{"compound": "rock-salt ZrN", "space_group": "Fm-3m, cubic", "method": "PBEsol", "ΔHf [eV/atom]": -1.97, "experimental value": "formation enthalpy -365.3 kJ/mol (fcc metal lattice, 298 K)"}
{"compound": "Rh4CoAl3", "space_group": "P3m1", "method": "PBEsol", "ΔHf [eV/atom]": -0.46}
{"compound": "InS", "space_group": "P-6m2, hexagonal", "method": "PBE+D3(BJ)", "ΔHf [eV/atom]": -0.59, "experimental value": "InS (Pnnm): formation enthalpy -138.1 kJ/mol (298.15 K)"}
{"compound": "SrAl2HfO6", "space_group": "P4/mmm, tetragonal", "method": "MS2", "remark": "doubtful: it includes the strain energy of another functional's geometry", "ΔHf [eV/atom]": -2.97}